Computed values

We ran LAK on r2SCAN geometries on an In atom (bonded to 4 O; to 5 O without the defect; 3.73 Å from the defect) at an O vacancy holding two H (charge +2; as one H on metal and a hydroxyl; the missing O was bonded to 1 In, 1 Ga and 1 Zn; nearest metals Ga at 1.8 Å, In at 2.1 Å, Zn at 2.6 Å, Ga at 3.1 Å and Zn at 3.8 Å) in amorphous InGaZnO4 of low density (4.75 g/cm³) (remark: such values missed their lab check, which had only other elements; a learned potential made the glass; the sign means little, as η is near 1) and found that its ¹¹⁵In NMR quadrupolar coupling parameter C_Q is -292 MHz.